Computed values

r2SCAN+rVV10 shifted to the HSE06 gap run on CeHo2K3S6 (space group C2/m, #12) finished: refractive index at 589 nm (perpendicular to the ab plane) = 1.99, refractive index at 589 nm (along a) = 2.09, refractive index at 589 nm (along b) = 2.09
r2SCAN+rVV10 run on Cl6InMgPu (space group P-31c, #163) finished: distance to the next valence band of its spin = 0.00 eV, distance to the valence top of the other spin = 0.69 eV
r2SCAN+rVV10 run on BrIO2Sr2Zn (space group I4mm, #107) finished: field gradient Vzz (Br) = 0.89 ×10²¹ V/m², field gradient's asymmetry (Br) = 0.00, quadrupole coupling size (Br) = 6.66 MHz, highest NQR line (Br) = 3.33 MHz
r2SCAN + spin-orbit coupling run on CoPd6Cu (space group Fm-3m) finished: orbital moments (spins along a, Co) = 0.078 μB, orbital moments (spins along a, Pd) = 0.025 μB, orbital moments (spins along a, Cu) = 0.003 μB
DFT-r2SCAN run on Sc2CH2 (space group P-3m1, #164) finished: wavelength (dip in reflectance) = 400 nm, reflectance (dip in reflectance) = 24 %
DFT-r2SCAN run on Ba3InO9Zr2 (space group P-3m1, #164) finished: states at the Fermi level = 0.49 per eV per atom
DFT-r2SCAN run on In2SrY2 (space group P4/mbm, #127) finished: volume = 31.0 Å³ per atom
DFT-r2SCAN run on MgNiIn4 (space group Cmcm) finished: volume = 21.5 Å³ per atom
DFT-r2SCAN run on Cu2Pd5Si (space group Pbam, #55) finished: colour CIELAB (L*) = 81, colour CIELAB (a*) = 1, colour CIELAB (b*) = 4, colour CIELAB (C*) = 5
DFT-HSE06 run on NaPaCl6 (space group R-3) finished: calculated band gap = 4.33 eV
DFT-HSE06 run on Cu5Nd5O13 (space group P2/m, #10) (remark: 4f moments left out) finished: sizes of the largest moments within atomic spheres (Cu) = 0.88 μB
DFT-r2SCAN run on CuSnY (space group P63/mmc, #194) finished: mean Bader basin volume (Y) = 16.6 Å³, mean Bader basin volume (Cu) = 18.7 Å³, mean Bader basin volume (Sn) = 30.4 Å³
r2SCAN+U run on Ag2Cr2O6Pd (space group C2/m, #12) finished: largest spin moment within a sphere = 2.39 μB
DFT-r2SCAN run on Ir2MgNi (space group Cm, #8) finished: mean interband ε2 from 800 to 2500 nm = 59
r2SCAN+rVV10 run on Ni2PtS6 (space group C2/m, #12) finished: hole density of states mass = 3.6 m_e, effective density of valence states at 300 K = 1.7e+20 per cm³, distance to the next valence band = 0.18 eV
r2SCAN+rVV10 run on AgSe4Sn2 (space group I-4, #82) finished: wavelength (dip in reflectance) = 410 nm, reflectance (dip in reflectance) = 26 %
DFT-r2SCAN run on Cu4Zn3 (space group Immm, #71) finished: energy of formation = -0.09 eV per atom
r2SCAN+U+rVV10 run on ZnFe2Cl8 (space group C2/m) finished: mean spins with what they induce (Fe) = 5 μB
r2SCAN+rVV10 run on SrBi2SnS6 (space group R3) finished: elastic constant (C15) = 1.0 GPa
DFT-HSE06 run on Au2BaGeTe4 (space group I222, #23) finished: calculated band gap = 0.06 eV
r2SCAN+U run on TlNiO3 (space group Pnma) finished: electrons per atom (filled shells, Tl 6s) = 0.8, band centre from the Fermi level (filled shells, Tl 6s) = -5.64 eV, electrons per atom (filled shells, Tl 6p) = 0.7, band centre from the Fermi level (filled shells, Tl 6p) = -3.64 eV, electrons per atom (filled shells, Ni 3d) = 8.1, band centre from the Fermi level (filled shells, Ni 3d) = -3.64 eV
r2SCAN+rVV10 run on NaRbS2Zn (space group C2/c, #15) finished: energy above hull = 17 meV/atom, cohesive energy = 3.17 eV/atom, density = 3.17 g/cm³
DFT-r2SCAN run on HN2Ra2 (space group C2/c, #15) finished: field gradient Vzz (Ra) = -9.39 ×10²¹ V/m², field gradient's asymmetry (Ra) = 0.40, field gradient Vzz (N) = -4.22 ×10²¹ V/m², field gradient's asymmetry (N) = 0.45, quadrupole coupling size (N) = 2.08 MHz, highest NQR line (N) = 1.80 MHz
DFT-r2SCAN run on GeNb2 (space group Pnma, #62) finished: states at the Fermi level per eV per atom of its element (Nb 4d) = 0.49, states at the Fermi level per eV per atom of its element (Ge 4s) = 0.006, states at the Fermi level per eV per atom of its element (Ge 4p) = 0.068
r2SCAN+rVV10 run on K3PrBi2Se6 (space group C2/m) finished: electron density of states mass = 0.93 m_e, effective density of conduction states at 300 K = 2.2e+19 per cm³, distance to the next conduction band = 0.72 eV, hole mass = 1.0 m_e, hole density of states mass = 5.5 m_e, effective density of valence states at 300 K = 3.2e+20 per cm³
DFT-r2SCAN run on Au4CdInY2 (space group P4/mmm, #123) finished: plasma frequency = 5.99 eV, rms Fermi velocity = 7.83 ×10⁵ m/s, resistivity times mean free path = 11.6 ×10⁻¹⁶ Ω m², lowest plasma frequency = 5.97 eV, highest plasma frequency = 6.02 eV, resistivity times mean free path along best axis = 11.5 ×10⁻¹⁶ Ω m²
DFT-r2SCAN run on Cu4O3 (space group I41/amd) finished: bulk modulus = 140 GPa
DFT-r2SCAN run on Ag6Ba2Sr (space group P6/mmm, #191) finished: interband ε2 (3 eV) = 5.0, interband ε2 (5 eV) = 3.4
DFT-r2SCAN run on AuPtY (space group I4mm, #107) finished: field gradient Vzz (Y) = -0.16 ×10²¹ V/m², field gradient's asymmetry (Y) = 0.00
r2SCAN+rVV10 shifted to the HSE06 gap run on Cl6KReTl (space group P-31c, #163) finished: refractive index at long wavelengths = 1.88, electronic permittivity = 3.55, refractive index at 589 nm = 1.96, birefringence at long wavelengths = 0.017, birefringence at 589 nm = 0.009, Abbe number = 14
r2SCAN+rVV10 run on CuPtSe4 (space group C2/m, #12) finished: colour CIELAB (L*) = 84, colour CIELAB (a*) = 0.00, colour CIELAB (b*) = 3, colour CIELAB (C*) = 3
DFT-r2SCAN run on BiK4O12Pu3 (space group I4/mmm, #139) finished: hole mass (in the ab plane) = 8.2 m_e, hole mass (along c) = 2.1 m_e